Calculated properties

With r²SCAN on rescaled PBEsol geometries, we obtain for a free-standing 1.19 nm thick (0001) film of hexagonal cobalt [P6_3/mmc] (thickness: 6 atomic layers, top-side adsorbate: ordered H at 9.6 atoms/nm², temperature: 300 K, transport direction: [1-100]) (remark: not checked against measurements; for the clean film: a lower magnetic state may have been missed) a ballistic conductance ratio G/G_clean (same crystallographic direction) of 0.981.

With r²SCAN, we obtain for a free-standing 1.14 nm thick (001) film of tetragonal tantalum phosphide [I4_1md] (asymmetric slab of 8 atomic layers, ordered O adlayer (9 atoms/nm²) on the Ta-terminated top surface, 300 K, transport along the lower-conductivity in-plane <100> direction) (remark: not checked against measurements; for the clean film: magnetic here, unlike the bulk, perhaps spuriously; for the clean film: functionals differ widely on its moments) a ballistic conductance ratio G/G_clean (same crystallographic direction) of 1.08.